Calculated properties

NaTa3O8 (Ibam), Gd on Na's site | r²SCAN with HSE06 band edges (remark: further charges may be stable; 4f levels left out) | transition level above valence band (+2/+1): 4.19 eV | transition level below conduction band (+2/+1): 0.04 eV | transition level above valence band (+1/0): 4.22 eV | transition level below conduction band (+1/0): 0.01 eV
HgCd2Se3 (Cc), Se_{i} defect, optimal growth conditions for forming the defect | r²SCAN+rVV10 with HSE06 band edges | formation energy with Fermi level at valence band top (charge +2): 0.93 eV | formation energy with Fermi level at valence band top (charge +1): 1.14 eV | formation energy with Fermi level at valence band top (charge 0): 1.54 eV
anatase TiO2 (I41/amd), Mg on Ti's site next to a vacancy of O | hybrid DFT (HSE06) | binding energy (positive if they attract) (Mg_Ti(-2) + v_O(+2) → Mg_Ti–v_O(0)): 0.35 eV
AgNb3O8 (Ibam), C_{O} defect, 8j site at (0.01, 0.17, 0) | r²SCAN with HSE06 band edges (remark: further charges may be stable) | zero phonon line (hole capture at charge -2): 1.82 eV | relaxation energy (hole capture at charge -2): 0.51 eV | mean phonon energy (hole capture at charge -2): 60 meV | lower bound on the Huang Rhys factor (hole capture at charge -2): 8.4 | classical barrier to nonradiative capture (hole capture at charge -2): 0.84 eV | emission peak if radiative (hole capture at charge -2): 1.31 eV
Cu2In2Te3S (C2), Cr_{Cu} defect | hybrid DFT (HSE06) | transition level above valence band (+1/0): 0.37 eV | transition level below conduction band (+1/0): 0.62 eV
Bi2O2S (Pnnm), V_{O} defect, optimal growth conditions for forming the defect | r²SCAN with HSE06 band edges (remark: further charges may be stable) | formation energy with Fermi level in mid gap: -0.28 eV
Nb2Co7 (Fmmm), (001) surface, ending in 2 Co over Nb | DFT (r2SCAN) | surface energy: 2.58 J/m²
SrMg2Ag (001) surface (Cmcm), terminated by Mg over SrAg | DFT (r2SCAN) | outer atoms move out from slab middle (Mg): -0.20 Å